DFT results

According to MACE-MPA-0 (machine-learned potential), TaCu in P$\bar{6}$m2 has a Voigt–Reuss–Hill shear modulus of 17.19 GPa, a Young's modulus E in the Hill approximation of 49.47 GPa, an elastic stiffness constant C$_{11}$ of 177.9 GPa, an elastic stiffness constant C$_{12}$ of 172.2 GPa, an elastic stiffness constant C$_{13}$ of 71.39 GPa and an elastic stiffness constant C$_{33}$ of 234.4 GPa.
At the PET-OMAD-S (machine-learned potential) level, Ta$_2$NbW$_2$C$_5$ in C2/m shows a Voigt–Reuss–Hill shear modulus of 132.5 GPa, a Young's modulus E in the Hill approximation of 348.6 GPa, a Hill-averaged Poisson ratio of 0.315, a v$_L$ (polycrystal) of 5.987 km/s, a transverse sound velocity v$_t$ of the polycrystalline aggregate of 3.110 km/s and a Debye temperature Θ$_D$ from the average sound velocity of 470.3 K.
According to PET-OMat-S (machine-learned potential), Fe$_3$Pt$_2$Pd$_3$Cu$_4$ in P2/m (remark: not the ground state) has a Voigt–Reuss–Hill shear modulus of 54.92 GPa and a Young's modulus E in the Hill approximation of 147.3 GPa.
According to SevenNet-l3i5 (machine-learned potential), HfPbSi2O8 in Pmmm has a Voigt–Reuss–Hill shear modulus of 79.64 GPa and a Young's modulus E in the Hill approximation of 208.0 GPa.
At the rigid-ion Morse (force field) level, MnSiO$_3$ in R$\bar{3}$ shows a Voigt–Reuss–Hill shear modulus of 56.60 GPa, a Young's modulus E in the Hill approximation of 152.1 GPa, a Hill-averaged Poisson ratio of 0.344, a v$_L$ (polycrystal) of 7.340 km/s, a transverse sound velocity v$_t$ of the polycrystalline aggregate of 3.579 km/s and a Debye temperature Θ$_D$ from the average sound velocity of 558.5 K.
According to SevenNet-l3i5 (machine-learned potential), vacancy-ordered double perovskite Cs$_2$MoCl$_6$ has a Voigt–Reuss–Hill shear modulus of 4.11 GPa, a Young's modulus E in the Hill approximation of 10.90 GPa, an elastic stiffness constant C$_{11}$ of 13.91 GPa, an elastic stiffness constant C$_{12}$ of 8.62 GPa, an elastic stiffness constant C$_{44}$ of 5.52 GPa and a Hill-averaged Poisson ratio of 0.325.
At the PET-OMat-S (machine-learned potential) level, Ca$_2$SiN$_2$Cl$_2$ in C2/m (at 2 GPa) shows a Voigt–Reuss–Hill shear modulus of 21.08 GPa and a Young's modulus E in the Hill approximation of 55.75 GPa.
At the vdW-DF2 level, ZnSnO2 in P4mm shows a Voigt–Reuss–Hill shear modulus of 14.29 GPa, a Young's modulus E in the Hill approximation of 39.02 GPa, an elastic stiffness constant C$_{11}$ of 100.7 GPa, an elastic stiffness constant C$_{12}$ of 98.12 GPa and an elastic stiffness constant C$_{13}$ of 28.21 GPa.
According to PET-OMat-S (machine-learned potential), PdFeCo$_3$Ni$_3$ in P4mm has a Voigt–Reuss–Hill shear modulus of 78.10 GPa, a Young's modulus E in the Hill approximation of 205.1 GPa, an elastic stiffness constant C$_{11}$ of 240.3 GPa, an elastic stiffness constant C$_{12}$ of 164.7 GPa, an elastic stiffness constant C$_{13}$ of 146.7 GPa and an elastic stiffness constant C$_{33}$ of 249.9 GPa.
At the PET-OMAD-S (machine-learned potential) level, Cd$_7$HgSe$_6$Te$_2$ in Amm2 shows a Voigt–Reuss–Hill shear modulus of 14.17 GPa and a Young's modulus E in the Hill approximation of 38.70 GPa.
At the MACE-MPA-0 (machine-learned potential) level, ordered Zr$_{0.5}$Ti$_{0.5}$N in P4/mmm shows a Voigt–Reuss–Hill shear modulus of 124.9 GPa, a Young's modulus E in the Hill approximation of 321.9 GPa, an elastic stiffness constant C$_{11}$ of 417.2 GPa, an elastic stiffness constant C$_{12}$ of 206.6 GPa, an elastic stiffness constant C$_{13}$ of 140.0 GPa and an elastic stiffness constant C$_{33}$ of 480.2 GPa.
At the MACE-MPA-0+D3(BJ) (machine-learned potential) level, LiInSn$_2$O$_6$ in Pmm2 shows a Voigt–Reuss–Hill shear modulus of 24.76 GPa and a Young's modulus E in the Hill approximation of 68.27 GPa.
According to MACE-MPA-0 (machine-learned potential), ordered Cd$_{0.5}$Zn$_{0.5}$Se in R3m has a Voigt–Reuss–Hill shear modulus of 17.27 GPa, a Young's modulus E in the Hill approximation of 46.07 GPa and a total-energy difference E − E_P$\bar{4}$m2 of 12.95 meV atom⁻¹.
At the SevenNet-0+D3(BJ) (machine-learned potential) level, CaZrO$_2$I$_2$ in P4mm shows a Voigt–Reuss–Hill shear modulus of 23.83 GPa, a Young's modulus E in the Hill approximation of 57.96 GPa, an elastic stiffness constant C$_{11}$ of 126.5 GPa, an elastic stiffness constant C$_{12}$ of 34.93 GPa, an elastic stiffness constant C$_{13}$ of 11.94 GPa and an elastic stiffness constant C$_{33}$ of 26.42 GPa.
According to DFT-PBEsol, BaSrBiCl in P4/mmm has a Voigt–Reuss–Hill shear modulus of 15.99 GPa, a Young's modulus E in the Hill approximation of 40.49 GPa, an elastic stiffness constant C$_{11}$ of 48.45 GPa, an elastic stiffness constant C$_{12}$ of 28.79 GPa, an elastic stiffness constant C$_{13}$ of 6.09 GPa and an elastic stiffness constant C$_{33}$ of 80.71 GPa.
At the BLYP level, cubic CsCdBr$_3$ shows a Voigt–Reuss–Hill shear modulus of 9.77 GPa, a Young's modulus E in the Hill approximation of 25.33 GPa, an elastic stiffness constant C$_{11}$ of 35.33 GPa, an elastic stiffness constant C$_{12}$ of 13.43 GPa and an elastic stiffness constant C$_{44}$ of 9.05 GPa. Measurements on CsCdBr3 (P63/mmc) find a shear modulus of 4.5 GPa (G44 = G55, approximate).
According to MACE-MPA-0 (machine-learned potential), Ti$_2$HfC$_3$ in I4/mmm has a Voigt–Reuss–Hill shear modulus of 192.1 GPa, a Young's modulus E in the Hill approximation of 456.7 GPa, an elastic stiffness constant C$_{11}$ of 491.7 GPa, an elastic stiffness constant C$_{12}$ of 139.5 GPa, an elastic stiffness constant C$_{13}$ of 94.03 GPa and an elastic stiffness constant C$_{33}$ of 561.3 GPa.
According to MEAM (force field), B2 NiAl in Pm-3m has a Voigt–Reuss–Hill shear modulus of 72.36 GPa, a Young's modulus E in the Hill approximation of 188.5 GPa, an elastic stiffness constant C$_{11}$ of 202.0 GPa, an elastic stiffness constant C$_{12}$ of 137.2 GPa and an elastic stiffness constant C$_{44}$ of 122.8 GPa. In the lab, it shows a shear modulus of 71.5 GPa (B2, 298 K), a Young's modulus of 206 GPa (B2), a C11 of 212 GPa, a C12 of 143.2 GPa (B2) and a C44 of 113 GPa (β2 (CsCl type), single crystal, 298 K).
At the PET-MAD-S 1.6+D3(BJ) (machine-learned potential) level, Ga$_4$TeSe$_2$S in P3m1 shows a Voigt–Reuss–Hill shear modulus of 19.84 GPa, a Young's modulus E in the Hill approximation of 49.47 GPa, an elastic stiffness constant C$_{11}$ of 93.88 GPa, an elastic stiffness constant C$_{12}$ of 24.79 GPa, an elastic stiffness constant C$_{13}$ of 10.59 GPa and an elastic stiffness constant C$_{33}$ of 41.30 GPa.
At the MACE-MPA-0 (machine-learned potential) level, BAlP$_2$ in P$\bar{4}$m2 shows a Voigt–Reuss–Hill shear modulus of 41.82 GPa, a Young's modulus E in the Hill approximation of 106.8 GPa, an elastic stiffness constant C$_{11}$ of 127.6 GPa, an elastic stiffness constant C$_{12}$ of 30.82 GPa, an elastic stiffness constant C$_{13}$ of 64.90 GPa and an elastic stiffness constant C$_{33}$ of 165.5 GPa.
At the MACE-MPA-0 (machine-learned potential) level, MnFePtPd$_9$ in P3m1 shows a Voigt–Reuss–Hill shear modulus of 62.69 GPa, a Young's modulus E in the Hill approximation of 166.4 GPa, an elastic stiffness constant C$_{11}$ of 266.1 GPa, an elastic stiffness constant C$_{12}$ of 119.2 GPa, an elastic stiffness constant C$_{13}$ of 99.37 GPa and an elastic stiffness constant C$_{33}$ of 278.7 GPa.
According to CHGNet 0.3.0 (machine-learned potential), Sr$_2$PbMnO$_6$ in P$\bar{3}$m1 (remark: not the ground state) has a Voigt–Reuss–Hill shear modulus of 12.92 GPa, a Young's modulus E in the Hill approximation of 35.81 GPa, an elastic stiffness constant C$_{11}$ of 95.95 GPa, an elastic stiffness constant C$_{12}$ of 28.96 GPa, an elastic stiffness constant C$_{13}$ of 21.99 GPa and an elastic stiffness constant C$_{33}$ of 136.3 GPa.
According to MACE-MPA-0 (machine-learned potential), Cr$_2$Fe$_2$C in P4/mmm has a Voigt–Reuss–Hill shear modulus of 107.0 GPa, a Young's modulus E in the Hill approximation of 269.8 GPa, an elastic stiffness constant C$_{11}$ of 358.0 GPa, an elastic stiffness constant C$_{12}$ of 113.3 GPa, an elastic stiffness constant C$_{13}$ of 87.33 GPa and an elastic stiffness constant C$_{33}$ of 400.3 GPa.
At the PET-OMat-S+D3(BJ) (machine-learned potential) level, GaInAlN$_3$ in C2/m shows a Voigt–Reuss–Hill shear modulus of 115.2 GPa, a Young's modulus E in the Hill approximation of 288.1 GPa, a Hill-averaged Poisson ratio of 0.251, a v$_L$ (polycrystal) of 7.076 km/s, a transverse sound velocity v$_t$ of the polycrystalline aggregate of 4.081 km/s and a Debye temperature Θ$_D$ from the average sound velocity of 623.1 K.
According to EAM (force field), Pd$_4$Au$_3$Ag in C2/m has a Voigt–Reuss–Hill shear modulus of 37.42 GPa, a Young's modulus E in the Hill approximation of 104.5 GPa, a Hill-averaged Poisson ratio of 0.397, a v$_L$ (polycrystal) of 3.843 km/s, a transverse sound velocity v$_t$ of the polycrystalline aggregate of 1.591 km/s and a Debye temperature Θ$_D$ from the average sound velocity of 213.7 K.
At the DFT-PBEsol level, GaSc2InN4 in P4/mmm shows a Voigt–Reuss–Hill shear modulus of 127.8 GPa, a Young's modulus E in the Hill approximation of 315.9 GPa, an elastic stiffness constant C$_{11}$ of 351.4 GPa, an elastic stiffness constant C$_{12}$ of 125.4 GPa, an elastic stiffness constant C$_{13}$ of 130.8 GPa and an elastic stiffness constant C$_{33}$ of 320.8 GPa.
At the SevenNet-l3i5 (machine-learned potential) level, Ag2HOI in Pnma shows a Voigt–Reuss–Hill shear modulus of 5.26 GPa, a Young's modulus E in the Hill approximation of 14.17 GPa, a Hill-averaged Poisson ratio of 0.347, a v$_L$ (polycrystal) of 2.127 km/s, a transverse sound velocity v$_t$ of the polycrystalline aggregate of 1.029 km/s and a Debye temperature Θ$_D$ from the average sound velocity of 119.3 K.
According to MACE-MPA-0 (machine-learned potential), ordered CsCl$_{0.5}$I$_{0.5}$ in R$\bar{3}$m has a Voigt–Reuss–Hill shear modulus of 2.81 GPa, a Young's modulus E in the Hill approximation of 7.50 GPa, an elastic stiffness constant C$_{11}$ of 11.98 GPa, an elastic stiffness constant C$_{12}$ of 5.35 GPa, an elastic stiffness constant C$_{13}$ of 6.24 GPa and an elastic stiffness constant C$_{33}$ of 9.01 GPa.
According to MACE-MPA-0 (machine-learned potential), Co$_2$RuNi in Cmmm has a Voigt–Reuss–Hill shear modulus of 120.4 GPa, a Young's modulus E in the Hill approximation of 306.0 GPa, a Hill-averaged Poisson ratio of 0.270, a v$_L$ (polycrystal) of 6.275 km/s, a transverse sound velocity v$_t$ of the polycrystalline aggregate of 3.521 km/s and a Debye temperature Θ$_D$ from the average sound velocity of 511.5 K.
At the DFT-PBE level, Ga$_4$P$_2$AsSb in P$\bar{4}$2m (on the lattice of In4P2AsSb) (remark: doubtful) shows a Voigt–Reuss–Hill shear modulus of 25.25 GPa, a Young's modulus E in the Hill approximation of 50.83 GPa, an elastic stiffness constant C$_{11}$ of 46.24 GPa, an elastic stiffness constant C$_{12}$ of 4.75 GPa, an elastic stiffness constant C$_{13}$ of 0.61 GPa and an elastic stiffness constant C$_{33}$ of 50.01 GPa.
At the SevenNet-0 (machine-learned potential) level, HfV2TiSi8 in Cm (remark: doubtful: it relaxed to a cell whose proportions differ from the given one's by over 8%) shows a Voigt–Reuss–Hill shear modulus of 33.37 GPa, a Young's modulus E in the Hill approximation of 92.14 GPa, a Hill-averaged Poisson ratio of 0.380, a v$_L$ (polycrystal) of 5.657 km/s, a transverse sound velocity v$_t$ of the polycrystalline aggregate of 2.486 km/s and a Debye temperature Θ$_D$ from the average sound velocity of 345.3 K.
At the DFT-PBEsol level, ordered In$_{0.5}$Sc$_{0.5}$N in R3m shows a Voigt–Reuss–Hill shear modulus of 45.88 GPa, a Young's modulus E in the Hill approximation of 124.2 GPa, an elastic stiffness constant C$_{11}$ of 229.6 GPa, an elastic stiffness constant C$_{12}$ of 113.5 GPa and an elastic stiffness constant C$_{13}$ of 90.25 GPa.